DFT results

Y<sub>4</sub>TiSb<sub>5</sub> [No. 164]
functional: r²SCAN+rVV10
remark: the magnetic order is undecided
largest local moment: 0.21 Bohr magnetons
saturation magnetisation μ_0M_s: 0.00 T
absolute DOS spin polarization at E<sub>F</sub>: 0.00 %
ferromagnetic stabilization energy relative to the lowest competing magnetic order: -1 meV per magnetic atom